Computed values

Compound	Space group	Case	Method	Remark	Result
InCr4NiSe8	F-43m	+2.25% uniaxial strain along [001]	DFT (r2SCAN)	doubtful: the run may have ended in a false, metastable or unconverged electronic or spin state	density of states within about 0.4 eV of the Fermi level 0.276 states/eV per atom; energy relative to the unstrained cell -0.450 meV/atom
monoclinic Ni2AgAuSe8	No. 12	-	PET-OMat-S (machine-learned potential)	-	shear modulus (Hill average) 18.28 GPa; Young's modulus (Hill average) 45.66 GPa; Poisson's ratio (Hill average) 0.249; longitudinal speed of sound in a polycrystal 2.856 km/s; transverse speed of sound in a polycrystal 1.651 km/s; elastic Debye temperature 195.5 K
tetragonal FePtCu2	No. 119	-	EAM (force field)	-	elastic constant C44 92.71 GPa; Poisson's ratio (Hill average) 0.373; longitudinal speed of sound in a polycrystal 4.023 km/s; transverse speed of sound in a polycrystal 1.812 km/s; elastic Debye temperature 266.1 K
AsS3F	Pc	-	PET-MAD-S 1.6+D3(BJ) (machine-learned potential)	-	energy of formation -0.50 eV per atom